Calculated properties

With r2SCAN+rVV10 with HSE06 band edges, we obtain for Li$_{3}$Sb(111) (Fm$\bar{3}$m) deposited on Ca$_{2}$Ge(001) (Pnma) a valence-band offset (Li$_{3}$Sb minus Ca$_{2}$Ge) of -0.333 eV and a conduction-band offset (Li$_{3}$Sb minus Ca$_{2}$Ge) of 0.00101 eV.